Within DFT-PBEsol, the band of the antisymmetric Si-N stretch of NH2 bonded to two Si (one mode per cell) at the reacting site before the step N-MoF5* + NH3 → N-MoF4(NH2)* + HF (earlier: MoF6 binds at N-H and loses F as HF; one surface proton had also moved) on NH2/NH-terminated β-Si3N4(0001) (6.0 NH2 nm⁻², 6.0 NH nm⁻²) (1.5 nm² surface cell) is found to have a mean bond distance of the stretching bonds of 1.821 Å.

The band of the C-C stretch of CH3 bonded to C (the lower in wavenumber of 2 such; 2 modes per cell) at the reacting site after the step O-SiMe3* + [AlMe2(OiPr)]2 → O-Al2Me3(OiPr)2* + SiMe4 (earlier: SiMe3(NMe2) binds at O-H and loses NMe2 as HNMe2) on (101)-oriented alpha-cristobalite SiO2 with 4.9 Q3 Si-OH surface sites per nm² (1.6 nm² surface cell) was studied in rev-vdW-DF2 (remark: the product may have lower forms), where its mean bond distance of the stretching bonds equals 1.520 Å.

The band of the antisymmetric Hf-N stretch of N bonded to two C and Hf (mixed with the rock of CH3 bonded to C; one mode per cell) at the reacting site after the step Si-H* + Hf(NEtMe)4 → Si-Hf(NEtMe)3* + HNEtMe on Si(111), with one H on each top Si atom (1.2 nm² cell) was studied in DFT-PBEsol (remark: the product may have lower forms), where its mean bond distance of the stretching bonds equals 2.007 Å.

Within r²SCAN+rVV10, the band of the Mo-Cl stretch of Cl bonded to Mo and Ru (one mode per cell) at the reacting site after the step MoO2Cl2 → MoO2Cl* + Cl* on Ru(0001) with 0.25 ML of O in hcp hollows, (2×2) (1.0 nm² surface cell) (remark: the product may have lower forms) is found to have a mean bond distance of the stretching bonds of 2.382 Å and a longitudinal Cartesian force constant between the bonded atoms of 7.8 eV/Å².

The band of the C-H stretch of CH bonded to two C and Co (the lower in wavenumber of 2 such; 2 modes per cell) at the reacting site after the step CoCp(CO)2 → Co(C5H5)(CO)* + CO* on bare Mo(110) (1.1 nm² cell) was studied in rev-vdW-DF2 (remark: the product may have lower forms), where its mean bond distance of the stretching bonds equals 1.093 Å.

Within DFT-PBEsol, the band of the Mo-O stretch of O bonded to Hf and Mo (one mode per cell) at the reacting site before the step O-H* + O-MoO2Cl* → (O)2MoO2* + HCl (earlier: MoO2Cl2 binds at O-H and loses Cl as HCl) on hydroxylated monoclinic HfO2(001) (bridging OH density 7.6 nm⁻²) (1.1 nm² surface cell) is found to have a mean bond distance of the stretching bonds of 1.755 Å.